First-principles data

With rev-vdW-DF2, we obtain for CH₂C(O)CHCC adsorbed on the Co(0001) surface a shortest C-Co distance (adsorbate C, surface Co) of 1.86 Å, a shortest O-Co distance (adsorbate O, surface Co) of 1.93 Å, a longest intra-adsorbate C-C bond length of 1.48 Å, a length of the longest C-H bond within the adsorbed species of 1.10 Å and a C–O bond length in the adsorbate of 1.32 Å.